Computed values

As measured, (NH4)4P2O7 (C2/c) has a refractive index of 1.521 (at 589 nm, greatest principal value). r2SCAN+rVV10 shifted to the HSE06 gap gives (NH4)4P2O7 (space group C2/c) a refractive index at long wavelengths of 1.51, an electronic permittivity of 2.27, a refractive index at 589 nm of 1.52, a birefringence at long wavelengths of 0.015, a birefringence at 589 nm of 0.016 and a Abbe number of 80.
DFT-r2SCAN predicts that TaNi5Rh2 (space group Pbam) has a calculated band gap of 0.00 eV.
DFT-r2SCAN gives tetragonal Zr2PdGa8 (space group P4/mmm) an electrons per atom (filled shells, Zr 4d) of 3.3, a band centre from the Fermi level (filled shells, Zr 4d) of -2.99 eV, an electrons per atom (filled shells, Pd 4d) of 9.2, a band centre from the Fermi level (filled shells, Pd 4d) of -4.80 eV, an electrons per atom (filled shells, Ga 4s) of 1.1 and a band centre from the Fermi level (filled shells, Ga 4s) of -6.98 eV.
r2SCAN+rVV10 predicts that orthorhombic La2AuAs (space group Cmcm) has a wavelength (dip in reflectance) of 620 nm and a reflectance (dip in reflectance) of 30 %.
DFT-r2SCAN gives tetragonal Mg4Pd15Bi (space group P4/mmm) a resistivity times mean free path along worst axis of 19.2 ×10⁻¹⁶ Ω m².
DFT-r2SCAN predicts that trigonal Ag4GaAl2 (space group P3m1) has a plasma frequency of 6.37 eV, a rms Fermi velocity of 9.79 ×10⁵ m/s, a resistivity times mean free path of 13.0 ×10⁻¹⁶ Ω m², a lowest plasma frequency of 5.69 eV, a highest plasma frequency of 6.69 eV and a resistivity times mean free path along best axis of 11.3 ×10⁻¹⁶ Ω m².
r2SCAN+rVV10 gives triclinic C10H14ClMnN5O5 (space group P-1) a nearest neighbours (O–H) of 0.97 Å, a nearest neighbours (C–H) of 1.08 Å, a nearest neighbours (N–N) of 1.17 Å, a nearest neighbours (O–N) of 1.31 Å, a nearest neighbours (C–C) of 1.37 Å and a nearest neighbours (H–Cl) of 2.08 Å.
DFT-r2SCAN predicts that orthorhombic TbAl (space group Pbcm) has an elastic constant (C11) of 137 GPa, an elastic constant (C12) of 39.8 GPa, an elastic constant (C13) of 26.4 GPa, an elastic constant (C22) of 138 GPa, an elastic constant (C23) of 35.2 GPa and an elastic constant (C33) of 133 GPa.